Computed values

We ran HISS on a neutral Ge-on-Zn antisite defect (4-fold site) in Sr2Zn3Ga4Ge [P-4m2, no. 115] (30-site supercell) and found that its density of states within about 0.4 eV of the Fermi energy is 0.244 states/eV per atom.